Computed values

interstitial B at the Σ9 (221)[1-10] symmetric tilt grain boundary in CsCl-type NiAl (one B atom per 0.25 nm² of boundary, pulled along its normal at 0 K with the lateral lattice held, 56-site bicrystal 4.0 Å across at its narrowest with boundaries 14 Å apart) was studied in DFT-PBEsol (remark: not checked against measurements; a lower structure of the boundary may exist), where its last normal stress before it first gives way equals 17.5 GPa.